When AuAg₂S₂ (space group I4/mmm, No. 139) is calculated with DFT (r2SCAN), the lattice constant a is 3.640 Å, the lattice constant c is 15.66 Å, the density is 7.630 g/cm³, the mean distance to the nearest neighbour is 2.417 Å and the shortest distance between two atoms is 2.313 Å.
When O at the Se position in chalcopyrite copper gallium diselenide (space group I4̄2d, No. 122) (1 of 20 replaced) is calculated with DFT (r2SCAN), the lattice constant a is 5.585 Å, the lattice constant c is 10.98 Å, the mean distance from the doped site to its 4 nearest neighbours is 2.296 Å and the change in volume per atom is -1.822 %.
When W at the Zr position (16-fold site) in Zr₄CuN₂ (space group P2₁/m, No. 11) (1 of 16 replaced) is calculated with DFT (r2SCAN), the lattice constant a is 3.308 Å, the lattice constant b is 11.49 Å, the lattice constant c is 5.778 Å, the mean distance from the doped site to its 2 nearest neighbours is 2.131 Å and the change in volume per atom is -1.782 %.
We ran DFT (PBEsol) on PbHfO3 (space group R-3) and found that its lattice constant a is 5.511 Å, its lattice constant c is 18.78 Å, its density is 8.746 g/cm³, its mean distance to the nearest neighbour is 2.118 Å and its shortest distance between two atoms is 2.076 Å.
When O at the N position (next to 3 Ga and 3 In) in Sc₃In₂GaN₆ (space group P3̄m1, No. 164) (1 of 18 replaced) is calculated with DFT (r2SCAN), the lattice constant a is 3.193 Å, the lattice constant c is 15.61 Å, the mean distance from the doped site to its 6 nearest neighbours is 2.322 Å and the change in volume per atom is 0.173 %.
We ran DFT (r2SCAN) on Au at the Pt position (site 2 of 5) in Ti₅Pt₅Ge₃Si₂ (space group R3m, No. 160) (6.67% Au substitution) and found that its lattice constant a is 4.187 Å, its lattice constant c is 51.35 Å, its mean distance from the doped site to its 8 nearest neighbours is 2.602 Å and its change in volume per atom is 0.446 %.
When Ga₂Al₃P₄As (space group Imm2, No. 44) is calculated with DFT (r2SCAN), the lattice constant a is 3.893 Å, the lattice constant b is 3.894 Å and the lattice constant c is 27.50 Å.
When Sn at the Si position in wadsleyite-type zinc silicate (1 of 4 replaced) is calculated with DFT (r2SCAN), the lattice constant a is 5.820 Å, the lattice constant b is 11.75 Å, the lattice constant c is 8.460 Å, the mean distance from the doped site to its 4 nearest neighbours is 1.954 Å and the change in volume per atom is 4.589 %.
We ran DFT (r2SCAN) on Pt substituting for Cu in Co3CuAl4 (space group P2/m) (1 in 4) and found that its lattice constant a is 4.094 Å, its lattice constant b is 2.796 Å, its lattice constant c is 8.493 Å, its mean distance from the doped site to its 12 nearest neighbours is 2.637 Å and its change in volume per atom is 1.198 %.
We ran DFT (r2SCAN) on Fe₃CoPt₄ (space group P4/mmm, No. 123) and found that its lattice constant a is 2.715 Å, its lattice constant c is 14.95 Å, its density is 15.17 g/cm³, its mean distance to the nearest neighbour is 2.675 Å and its shortest distance between two atoms is 2.659 Å.
When Zr substituting for Nb (site 6 of 6) in Nb14PtSn (space group Cmmm) (7.14% Zr) is calculated with DFT (r2SCAN), the lattice constant a is 6.875 Å, the lattice constant b is 9.328 Å, the lattice constant c is 9.109 Å, the mean distance from the doped site to its 14 nearest neighbours is 3.082 Å and the change in volume per atom is 1.370 %.
We ran DFT (PBEsol) on YInSe₃ (space group R3c, No. 161) and found that its lattice constant a is 7.043 Å, its lattice constant c is 18.71 Å, its density is 5.463 g/cm³, its mean distance to the nearest neighbour is 2.708 Å and its shortest distance between two atoms is 2.683 Å.
When Ti₃Ag₃S₈ (space group R3̄m, No. 166) is calculated with DFT (r2SCAN), the lattice constant a is 7.186 Å and the lattice constant c is 18.86 Å.
When Zn5S2SeTe2 (space group R3m) is calculated with DFT (r2SCAN), the lattice constant a is 4.061 Å and the lattice constant c is 49.76 Å.
When Ga at the Si position (site 4 of 4) in SnSi₂Ge₃ (space group Pm, No. 6) (25% Ga substitution) is calculated with DFT (r2SCAN), the lattice constant a is 7.147 Å, the lattice constant b is 3.988 Å, the lattice constant c is 10.01 Å, the mean distance from the doped site to its 4 nearest neighbours is 2.477 Å and the change in volume per atom is 1.068 %.
When As at the Te position (next to 3 Hg and 1 Zn) in MgHg₂Zn₃Te₆ (space group Cm, No. 8) (8.33% As substitution) is calculated with DFT (PBEsol), the lattice constant a is 23.06 Å, the lattice constant b is 4.341 Å, the lattice constant c is 7.266 Å, the mean distance from the doped site to its 4 nearest neighbours is 2.527 Å and the change in volume per atom is -2.198 %.